Computed values

Calculations on a Hf atom (bonded to 3 N and 5 C, and to 2 O of the surface) of intact adsorbed HfCp(NMe2)3 on clean monoclinic HfO2(-111) slab (θ = 0.76 nm⁻²) with HSE06 ΔSCF on r2SCAN+rVV10 geometries (remark: its lab check passed, but had no case like this; its calibration, in a metal, may not carry over; less sure for a transition metal in a compound) yield a core-level Hf 4f7/2 binding energy (from the vacuum level of the adsorbate-free surface, calibrated to one measured line) of 21.12 eV.